First-principles data

Task: estimate the PBEsol result for ordered Ta5Ge2.5Si0.5 (F222, no. 22).
Answer: DOS near EF (about ±0.4 eV) 0.380 states/eV per atom

Task: estimate the r2SCAN+D3(BJ)-ATM result for a neutral Ca vacancy in Ca2Ag4Al5 (Fmmm) (33-atom cell).
Answer: DOS near EF (about ±0.4 eV) 0.324 states/eV per atom

Task: estimate the PBEsol+DMFT result for the point defect H_O (site 1 of 2) in MnSr2AsO6 (I4/m, no. 87) (sublattice concentration 1/24).
Answer: long-time d-shell moment in the paramagnet (maximum over sites) 4.566 Bohr magnetons and maximum equal-time d-shell moment 4.615 Bohr magnetons

Task: estimate the HSE06 result for InAlMgTe4 (Ama2, no. 40).
Answer: E_form -0.64 eV/atom

Task: estimate the r2SCAN result for Au substituting for Pt (site 1 of 5) in VPt14Zn (P4/mmm) (1 in 28).
Answer: energy of substitution 0.00 eV

Task: estimate the LDA result for a (100) film of Cu8Al (about 8 Å thick ({110} on the underlying cubic axes), with Ag for the outermost Cu) (remark: doubtful).
Answer: DOS near EF (about ±0.2 eV) 0.293 states/eV per atom

Q: What does BEEF-vdW give for Ta4CoP (P4/mcc)?
A: The calculated band gap Eg is 0.00 eV.

Task: estimate the PBEsol result for the neutral point defect Ti_W in WTiB2 (Amm2, no. 38) (supercell size: 28 atoms, reference: pure elements).
Answer: defect formation enthalpy ΔHf -0.64 eV

Q: What does HSE06 give for the (101) surface of Hf5Ru4Co (P4/mmm) (6.3 Å film)?
A: The calculated band gap Eg is 0.00 eV.

Q: What does r2SCAN give for W12V13Ti2 (Cm, no. 8) (widely separated impurity pair)?
A: The minimum distance between the two titanium atoms is 4.397 Å.

Q: What does TM give for the point defect Bi_S (next to 4 Cd) in ordered Cd0.5Hg0.5S (P3m1, no. 156) (sublattice concentration 1/16) (remark: doubtful: the moment doesn't fit the electron count, so bands are partly filled on this k-mesh)?
A: The total magnetization of the cell is 0.679 Bohr magnetons and the maximum local spin moment is 0.214 Bohr magnetons.

Q: What does GAM give for Co7Rh3 (110) (Amm2, no. 38) (slab thickness = 7.8 Å)?
A: The DOS near EF (about ±0.2 eV) is 1.046 states/eV per atom, the spin polarisation near the Fermi level is -68.59 % and the maximum local spin moment is 2.031 Bohr magnetons.

Q: What does HSE06 give for ZnHgMg2Te4 (11-20) (P3m1, no. 156) (slab thickness = 9.0 Å)?
A: The electron affinity (EA) is 3.52 eV.

Task: estimate the PET-OMat-S (machine-learned potential) result for I substituting for Se in rock-salt SnSe (Fm-3m) (1 in 16).
Answer: energy of substitution 0.58 eV

Task: estimate the r2SCAN result for Zr4AsSe5 (C2/m, no. 12).
Answer: mean separation ⟨d⟩ between selenium and its 3 closest neighbors 2.724 Å

Task: estimate the r2SCAN result for silver nickelate (100) (C2/m, no. 12) (slab thickness = 5.2 Å).
Answer: ionization potential 5.33 eV